Within MVS, BaRh2GaAs (I4mm) is found to have a density of states within about 0.2 eV of the Fermi level of 0.287 states/eV per atom.
Within r²SCAN+rVV10, the (100) surface of Ni4Cu3Zn (I4/mmm) (9.9 Å film) (remark: doubtful) is found to have a density of states within about 0.2 eV of the Fermi level of 1.319 states/eV per atom.
a (11-20)-oriented trigonal CoCu2Al3 surface (P3m1) (5.4-Å-thick slab) was studied in r²SCAN+rVV10, where its density of states within about 0.2 eV of the Fermi level equals 0.385 states/eV per atom, its spin polarisation near the Fermi level equals -9.76 % and its largest spin moment on one atom equals 1.742 μB.
a (101)-oriented tetragonal Hf4FeSi surface (P4/mcc) (8.2-Å-thick slab) was studied in HSE12s, where its density of states within about 0.2 eV of the Fermi level equals 0.739 states/eV per atom.
Within HSE, a (0001)-oriented trigonal Ca2Pd6Sn surface (P-3m1) (17.9-Å-thick slab) is found to have a density of states within about 0.2 eV of the Fermi level of 0.217 states/eV per atom.
a (11-20)-oriented rhombohedral LaFe2Si surface (R3m) (5.9-Å-thick slab) was studied in HSE, where its density of states within about 0.2 eV of the Fermi level equals 0.476 states/eV per atom, its spin polarisation near the Fermi level equals -12.48 % and its largest spin moment on one atom equals 2.850 μB.
Within GGA-PBEsol, a (110)-oriented cubic CoV surface (Pm-3m) (10.1-Å-thick slab) is found to have a density of states within about 0.2 eV of the Fermi level of 1.126 states/eV per atom, a spin polarisation near the Fermi level of 45.94 % and a largest spin moment on one atom of 1.250 μB.
The (100) surface plane of orthorhombic Co2Ge (dicobalt germanide) (Pnma) (4.9-Å-thick slab) was studied in r²SCAN, where its density of states within about 0.2 eV of the Fermi level equals 0.514 states/eV per atom and its largest spin moment on one atom equals 2.055 μB.
a (100)-oriented tetragonal SrAu4ZnIn surface (I-4m2) (3.5-Å-thick slab) was studied in DFT-LDA (remark: doubtful), where its density of states within about 0.2 eV of the Fermi level equals 0.343 states/eV per atom.
The (110) surface of AuCu4 (I4/m) (16.5 Å film) was studied in DFT-LDA, where its density of states within about 0.2 eV of the Fermi level equals 0.290 states/eV per atom.
Within MS-PBEl, tetragonal SrRu2GeAs (I4mm) is found to have a density of states within about 0.2 eV of the Fermi level of 0.498 states/eV per atom.
A (10-10)-oriented film of Hf2Mn3Fe (around 12 Å in thickness, indices relative to the ordered structure's axes) was studied in BLYP, where its density of states within about 0.2 eV of the Fermi level equals 1.117 states/eV per atom, its spin polarisation near the Fermi level equals 4.89 % and its largest spin moment on one atom equals 3.246 μB.
orthorhombic BaAsF (Cmcm) was studied in DFT-LDA (remark: doubtful), where its density of states within about 0.2 eV of the Fermi level equals 0.169 states/eV per atom.
tetragonal Ti4AuZn (P4/mmm) was studied in GGA-PBEsol, where its density of states within about 0.2 eV of the Fermi level equals 0.697 states/eV per atom, its shear modulus (Hill average) equals 58.91 GPa, its Young's modulus (Hill average) equals 154.4 GPa, its elastic constant C11 equals 213.6 GPa, its elastic constant C12 equals 70.91 GPa and its elastic constant C13 equals 125.2 GPa.
tetragonal MoCr4 (I4/m) was studied in DFT-LDA, where its density of states within about 0.2 eV of the Fermi level equals 0.770 states/eV per atom.
A (100)-oriented film of Pd5Au7 (thickness ≈ 13 Å, indexed as {10-12} in the underlying hexagonal cell, Ni substituted for the outermost Au) was studied in r²SCAN, where its density of states within about 0.2 eV of the Fermi level equals 0.579 states/eV per atom, its spin polarisation near the Fermi level equals -23.51 % and its largest spin moment on one atom equals 1.203 μB.
a (100)-oriented orthorhombic Ba6PdAg5 surface (Cmmm) (8.4-Å-thick slab) was studied in HSE, where its density of states within about 0.2 eV of the Fermi level equals 0.705 states/eV per atom.
Within r²SCAN+SOC, rhombohedral Ti3TaC2N2 (R-3m) is found to have a density of states within about 0.2 eV of the Fermi level of 0.355 states/eV per atom.
Within r²SCAN+SOC, a (001)-oriented tetragonal PtAg8 surface (I4/mmm) (8.0-Å-thick slab) (remark: doubtful) is found to have a density of states within about 0.2 eV of the Fermi level of 0.312 states/eV per atom.
The (10-10) surface of Ti3TaSn2 (P-3m1) (12.1 Å film) was studied in HSE, where its density of states within about 0.2 eV of the Fermi level equals 0.566 states/eV per atom.
The (010) surface of Y2PdCuAl4 (Amm2) (4.2 Å film) was studied in HSE, where its density of states within about 0.2 eV of the Fermi level equals 0.442 states/eV per atom.
Within HSE, a (100)-oriented CaBe2Ge2-type SrPd2Sb2 surface (9.3-Å-thick slab) is found to have a density of states within about 0.2 eV of the Fermi level of 0.354 states/eV per atom.
Within r²SCAN, a (100)-oriented monoclinic Ta3V2C5 surface (C2/m) (13.3-Å-thick slab) is found to have a density of states within about 0.2 eV of the Fermi level of 0.340 states/eV per atom.
Within HSE, a (001)-oriented film of WNiSi (around 10 Å in thickness, indices relative to the ordered structure's axes) is found to have a density of states within about 0.2 eV of the Fermi level of 0.410 states/eV per atom.
rhombohedral CrTi2ZrN4 (R3m) was studied in HSE, where its density of states within about 0.2 eV of the Fermi level equals 0.223 states/eV per atom, its spin polarisation near the Fermi level equals -19.50 % and its largest spin moment on one atom equals 2.411 μB.
Within r²SCAN+D3(BJ), a (110)-oriented tetragonal ZrTi2Nb2N5 surface (I4mm) (6.5-Å-thick slab) (remark: doubtful) is found to have a density of states within about 0.2 eV of the Fermi level of 0.427 states/eV per atom.
A (110) film of BaCaZn (about 11 Å thick, with Eu for the outermost Ba) was studied in optPBE-vdW, where its density of states within about 0.2 eV of the Fermi level equals 1.140 states/eV per atom, its spin polarisation near the Fermi level equals 10.62 % and its largest spin moment on one atom equals 6.702 μB.
Within r²SCAN+SOC, the (100) surface of Mg2Ru2Sn (P4/mbm) (9.9 Å film) is found to have a density of states within about 0.2 eV of the Fermi level of 0.812 states/eV per atom.
a (001)-oriented orthorhombic VPt5Ni6 surface (Immm) (16.9-Å-thick slab) was studied in GGA-PBEsol, where its density of states within about 0.2 eV of the Fermi level equals 1.516 states/eV per atom.
A (001)-oriented film of La3Pt3P2 (film thickness ~8 Å, plane indexed on the ordered lattice, Ag replacing the outermost Pt atoms) was studied in HSE, where its density of states within about 0.2 eV of the Fermi level equals 0.520 states/eV per atom.
Within optB86b-vdW, a (110)-oriented film of MgSc2Ir (film thickness ~9 Å, plane indexed on the ordered lattice, Co replacing the outermost Ir atoms) is found to have a density of states within about 0.2 eV of the Fermi level of 0.843 states/eV per atom.
a (010)-oriented orthorhombic WRu6Al5 surface (Cmmm) (19.0-Å-thick slab) was studied in r²SCAN+SOC, where its density of states within about 0.2 eV of the Fermi level equals 0.526 states/eV per atom.